DFT results

* NbWS<sub>2</sub>Se<sub>2</sub> [P3m1, trigonal], Sb<sub>Nb</sub>, 1-in-4 replacement: PBE+D3(BJ) a-axis length 3.322 angstrom, c-axis lattice parameter 12.42 angstrom, average bond length at the dopant site (6 nearest neighbors) 2.677 angstrom, relative change in volume per atom 2.797 %
* TiMoN<sub>2</sub> [P-3m1, trigonal]: PBEsol a-axis length 2.832 angstrom, c-axis lattice parameter 5.528 angstrom, density ρ 7.434 g/cm3, average nearest-neighbor distance 2.127 angstrom, separation of the closest pair of atoms 2.113 angstrom